niggliite (SnPt) / DFT-r2SCAN / net magnetic moment μ: 0.0 Bohr magnetons per atom